We ran DD-PBE0 on interstitial H in amorphous InGaZnO4 of low density (5.24 g/cm³) (168-atom sample no. 3) (remark: a learned potential made the glass; not checked against measurements) and found that its transition level below conduction band (+1/-1, between each charge's most stable site, counting only the hydride at -1) is -0.20 eV and its transition level below conduction band (+1/-1, between each charge's most stable site) is 0.29 eV.

When a Ga-for-Zn substitution in ZnO is calculated with r2SCAN meta-GGA, the Bader charge of the Ga atom (defect charge +1) is 1.92 e.

When Mo(CO)6 adsorbed on a full inhibitor layer of benzotriazole (bound by benzotriazole + OH* → C6H4N3* + H2O; 2.1 per nm²), less one molecule per cell, on amorphous SiO2 with 4.1×10¹⁴ OH/cm² (1.45 nm² cell) is calculated with ωB97M-V//r²SCAN+rVV10 (remark: not checked against measurements; one patch of a glass that a learned potential made; the reference layer relaxed to a lower form; the slab has a lower form), the molecular adsorption energy (negative if bound) is -0.63 eV.

When a single Ru adatom on one layer of pseudomorphic Ru on Mo(110) is calculated with r²SCAN+rVV10 (remark: probably depends on the cell's size; the added element's arrangement is assumed), the distance to the nearest Ru atom (at its lowest site) is 2.37 Å, the height above the clean surface's outermost atom (at its lowest site) is 1.25 Å, the Bader charge (at its lowest site) is -0.13 e and the magnitude of its Hirshfeld spin moment (at its lowest site) is 0.97 μB.

We ran a mean-field microkinetic model on RPBE//rev-vdW-DF2 (worse than guessing on published processes) on thermal Al3Ti ALD with the Ti(C6H6)2–Al(N(CH3)2)3–H2 pulse sequence on the Al-terminated Al3Ti(110) starting surface (doses: 10 Pa for 2 s then 100 Pa for 10 s then 100 Pa for 10 s, with 5 s purges) (remark: this model missed its lab check; the model has no sink for the precursor's carbon, so any that stays limits growth; saturation is unsure, as dense layers rebuild the surface; the cycles deposit an excess of the co-reactant's metal; the co-reactant alone keeps depositing its own metal) and found that its net Al growth per cycle (400 °C) is 2.0 atoms/nm² and its net Ti growth per cycle (400 °C) is 0.00 atoms/nm².

When the aqueous cleavage of the Si-N bond of Si(SiH3)(NH2)2-NHSiH3 (a cluster model of silicon-rich nitride) by water (3 further explicit waters, in pure water, associative path) is calculated with r²SCAN-D4/SMD//B3LYP-D4 (remark: this method missed its lab check; the change with temperature is unreliable; ωB97M-V's Si-N barriers are far below those from measured etch rates), the log10 of the Eyring rate per bond in s⁻¹ (80 °C, in pure water) is 2.3 and the log10 of the Eyring rate per bond in s⁻¹ (160 °C, in pure water) is 2.6.

We ran B2GP-PLYP-D3(BJ)//ωB97X-D3(BJ) on ion-pair production in the gas phase (e + Sb(NH2)3 → Sb(NH2)2⁺ + NH2⁻ + e) (remark: not checked against measurements) and found that its thermochemical threshold energy at 0 K is 8.62 eV.

We ran detailed balance with unit sticking on rev-vdW-DF2 on CpH adsorbed on Si-terminated hexagonal MoSi2(10-11) (remark: this method missed its lab check on binding energies) and found that its log10 of the desorption rate constant in s⁻¹ (200 °C) is 4.5, its log10 of the desorption rate constant in s⁻¹ (300 °C) is 6.8 and its log10 of the desorption rate constant in s⁻¹ (400 °C) is 8.3.

We ran LC-ωPBE-D3(BJ)/SMD//B3LYP-D4 on the aqueous cleavage of the B-O bond of B(OH)F-OSi(OH)3 (a cluster model of borosilicate glass) by water (helped by H3PO4) (3 further explicit waters, etchant at 1 mol/L, associative path) (remark: this method missed its lab check; in ωB97M-V/SMD it lies below a neighboring minimum, so is no barrier from that side) and found that its Gibbs energy of the second transition state relative to the separated reactants (H transfer, 25 °C) is 3.3 kJ/mol.

When the aqueous conversion of [Cr(C2H4NO2)(H2O)4]²⁺ (octahedral, quartet, ligand bound by 1 amine N and 1 carboxyl O) to [Cr(C2H5NO2)(OH)(H2O)4]²⁺ (octahedral, quartet, ligand bound by 1 carboxyl O, protonated at amine N) (balanced by liquid water; ligand, in any protonation state: glycinate) is calculated with ωB97M-V/SMD//B3LYP-D4 with no outer waters (remark: not checked against measurements), the standard Gibbs energy change at 25 °C is 7.7 kJ/mol.

We ran RPBE//rev-vdW-DF2 on the decomposition of surface-bound CH3NH to surface-bound CH3N and hydrogen adatom on Ir(111) and found that its activation barrier from the adsorbed reactant is 0.97 eV.

When the ligand transfer F* + AlCl3 → Cl* + AlFCl2, which hands Cl to a top Hf atom (originally bonded to 5 F and 3 O) on fluorinated m-HfO2(-111) with 18.3 F/nm² (1.31 nm² cell) is calculated with r²SCAN+rVV10 (remark: other bonds change too; the starting site has a lower form; the surface is metastable, as it has a lower form), the zero-point correction to the reaction energy (from the separated reactants to the separated products) is 0.00 eV.

We ran vdW-DF2 on SiMe3(NHSiMe3) adsorbed on bare Co(0001) (coverage 0.68 per nm², reacted: split into Si2C5H16N (on Co) and CH3 (on Co), 1 Si-C bond opened) (remark: the same calculation in r2SCAN+rVV10 missed its lab check; other products may be lower) and found that its reactive adsorption energy from the gas (negative if exothermic) is -0.19 eV.

When vanadium (V, which isn't a vacancy) on Al's site in zinc-blende AlAs (space group F-43m) is calculated with r2SCAN meta-GGA, the Bader charge of the V atom (defect charge +1) is 1.29 e, the Bader charge of the V atom (defect charge 0) is 1.25 e and the Bader charge of the V atom (defect charge -1) is 1.11 e.

We ran r²SCAN+rVV10 on the etch step *RuO + *O → RuO2(g) (the Ru is an adatom, and takes O from the terrace) on O-covered Ru(0001) (8.9 O atoms per nm² on the terrace) (1.01 nm² cell) (remark: not checked against measurements; a structure isn't fully relaxed; its electronic state is in doubt; the open-shell product is less sure) and found that its overall barrier (largest rise from any state to a later one, desorption included) is 4.27 eV.

We ran r2SCAN meta-GGA on Gd-doped tetragonal (P42/nmc) ZrO2 with Gd on 12.5% of cation sites and compensating vacancies on 3.12% of O sites (stress-free, one quasi-random Zr28Gd4O62 cell) (remark: not checked against measurements) and found that its shortest edge of the pseudocubic cell is 5.152 Å, its middle edge of the pseudocubic cell is 5.154 Å and its longest edge of the pseudocubic cell is 5.185 Å.

When the aqueous cleavage of the Si-O bond of Si(CH3)3-OSi(CH3)2(OSi(CH3)3) by acid hydrolysis with H3O⁺ (3 further explicit waters, etchant at 1 mol/L, direct path with no adduct) is calculated with PBE0-D3(BJ)/SMD//B3LYP-D4 (remark: this method missed its lab check; probably too high, as the hydronium must stay beside the bond), the Gibbs energy barrier at 25 °C (largest rise from the reactants or any minimum reached first) is 92.1 kJ/mol and the log10 of the Eyring rate per bond in s⁻¹ (25 °C, 1 mol/L of etchant) is -3.3.

We ran transition-state theory on optB88-vdW//r²SCAN+rVV10 on the reaction MoO2Cl2 → MoO2Cl* + Cl* at a full inhibitor layer of 1-hexyne (bound by BuCCH → C6H9* + ½ H2; 5.6 per nm²) on TiN (100), bare (1.78 nm² cell, gas at 10 Pa) (remark: not checked against measurements; from a constrained structure, not a true saddle; the top may be a constrained point on the way into the layer; with estimated vibrations) and found that its Arrhenius activation energy of the reaction from the adsorbed state (400 °C) is 0.75 eV, its log10 of the rate constant of the reaction from the adsorbed state in s⁻¹ (400 °C) is 6.5, its log10 of the reverse rate constant in s⁻¹ (400 °C) is -5.2 and its log10 of the reaction probability per collision (400 °C) is -6.5.

We ran DFT-LDA on polar orthorhombic (Pca21) Hf0.5Zr0.5O2 with Ca on 3.12% of the cation sites and compensating vacancies on 1.56% of the O sites ((111) film at -2% biaxial strain, one quasi-random Zr16Hf15CaO63 cell, uniform polarization reversal with the polar and spacer layers swapping roles) (remark: not checked against measurements) and found that its switching barrier is 45.8 meV per formula unit, its energy of the reversed state relative to the start, with the dopants left in place is 29.4 meV per formula unit and its spontaneous polarization (half the charge switched along c) is 54.2 μC/cm².

We ran rev-vdW-DF2 on the reaction TaCp(CO)4* → TaCp(CO)3* + CO* on Si-terminated TaSi2(10-12) (remark: this method missed its lab check; the surface itself rearranges; no saddle, and the path may rise further) and found that its energy of the proposed path's top above the adsorbed reactant is 0.21 eV.

We ran rev-vdW-DF2 on SiClF* → SiF* + Cl* on the Si-terminated tetragonal WSi2(112) surface and found that its Si-Cl distance in the transition state (breaking bond) is 2.30 Å, its magnitude of the transition state's imaginary frequency (rigid slab) is 60 cm-1, its net Bader charge on the adsorbate in the transition state is -0.35 e and its zero-point correction to the forward barrier is -0.02 eV.

We ran transition-state theory on rev-vdW-DF2//r²SCAN+rVV10 on the reaction O-H* + HfCl4 → O-HfCl3* + HCl on amorphous TiO2 with 4.1×10¹⁴ OH/cm² (1.46 nm² cell, gas at 10 Pa) (remark: not checked against measurements; one patch of a glass that a learned potential made; with estimated vibrations) and found that its Arrhenius activation energy of desorption of the gaseous product (250 °C) is 0.40 eV and its log10 of the rate constant of desorption of the gaseous product in s⁻¹ (250 °C) is 11.9.

We ran rev-vdW-DF2 on the reaction NH* + O* → OH* + N* on Si-terminated CoSi2(111) precovered with 16.1 Si per nm² (1.12 nm² cell) (remark: this method missed its lab check on clean surfaces' barriers) and found that its activation barrier from the separately adsorbed reactants is 0.49 eV and its energy of the transition state less that on the clean surface, both relative to the gas is 0.00 eV.

We ran PBE0-D3(BJ)//ωB97X-D3(BJ) on the gas-phase dissociative electron attachment e⁻ + ZnH(NiPr2) → Zn(NiPr2)⁻ + H (remark: not checked against measurements) and found that its thermochemical threshold energy at 0 K is 2.15 eV.

We ran r²SCAN-D4/SMD//B3LYP-D4 on the Si–C bond-breaking reaction between H2O and the organosilicate low-k model compound Si(CH3)3-CH3 in the aqueous phase (3 further explicit waters, in pure water, dissociative path) (remark: this method missed its lab check; the change with temperature is unreliable) and found that its log10 of the Eyring rate per bond in s⁻¹ (80 °C, in pure water) is -18.2 and its log10 of the Eyring rate per bond in s⁻¹ (160 °C, in pure water) is -13.6.

When the gas-phase silylation IrCl(CO)3 + SiH4 → Ir(SiH3)(CO)3 + HCl is calculated with PW6B95-D3(BJ)//ωB97X-D3(BJ) (remark: not checked against measurements), the transition-state enthalpy at 298 K (relative to the separated reactants, singlet path, step 2 of 2) is 71.5 kJ/mol.

When the H-decorated Cu_In defect in the near-interface region of a-Al2O3 on bixbyite In2O3(001) (3.7 Å into the bixbyite In2O3 from interface 1) is calculated with r2SCAN meta-GGA (remark: one site in one model; this method missed its lab check), the O-H bond length (charge state 0) is 0.990 Å, the harmonic O-H stretch wavenumber (charge state 0) is 3219 cm-1, the anharmonic O-H stretch wavenumber (charge state 0) is 2854 cm-1, the harmonic O-D stretch wavenumber (charge state 0) is 2343 cm-1 and the anharmonic O-D stretch wavenumber (charge state 0) is 2155 cm-1.

When an In atom (bonded to 5 O; to 6 O without the defect; 2.22 Å from the defect) at an O vacancy (charge 0; the missing O was bonded to 3 In; nearest metals In at 1.3 Å, In at 2.2 Å, In at 3.0 Å, Zn at 3.3 Å and In at 3.3 Å) in amorphous 5:1:6 indium-gallium-zinc oxide is calculated with LAK on r²SCAN geometries (remark: such values missed their lab check, which had only other elements; a learned potential made the glass; includes a lasting rearrangement of the glass), the quadrupole coupling C_Q of ¹¹⁵In is -203 MHz.

When the aqueous cleavage of the In-O bond of [In(OH)3-OSi(OH)3]⁻ (a cluster model of a silicate of In) by H2O2 (keeping its O-O bond) (3 further explicit waters, etchant at 1 mol/L, an alternative to the lowest path found, a path on which the metal first binds the new group) is calculated with ωB97M-V/SMD//B3LYP-D4 (remark: this method missed its lab check; the metal has fewer neighbors than in many solids, so may react far more easily than its film; the metal may hold too few waters; ωB97M-V's barriers on metals are below measured ones; forms with a further bridge, which can be much lower, were left out), the Gibbs energy barrier at 25 °C (largest rise from the reactants or any minimum reached first) is 42.7 kJ/mol.

We ran LAK on r²SCAN geometries on an O atom (of a hydroxyl; neighbours Zn at 1.99 Å (which has 5 O), In at 2.21 Å (6 O), In at 2.45 Å (6 O); H at 0.967 Å; 0.97 Å from the defect) at interstitial H (charge +1; as a hydroxyl; nearest metals Zn at 2.5 Å, Ga at 2.5 Å, In at 2.6 Å, In at 2.8 Å and In at 2.9 Å) in amorphous 3:1:2 indium-gallium-zinc oxide (remark: such values missed their lab check; a learned potential made the glass) and found that its quadrupole coupling C_Q of ¹⁷O is -6.99 MHz and its field-gradient asymmetry η is 0.35.

When NH2 adsorbed on the clean Pd(111) surface (coverage 0.95 per nm², intact) is calculated with RPBE (remark: the same calculation in r2SCAN+rVV10 missed its lab check), the adsorption energy (negative if bound) is -2.01 eV.

We ran optB88-vdW//rev-vdW-DF2 on the reaction CH3CH2CH2CH* → CH3CH2CH2C* + H* on Si-terminated NbSi2(10-12) (remark: the same calculation in rev-vdW-DF2 missed its lab check) and found that its activation barrier from the adsorbed reactant is 0.54 eV.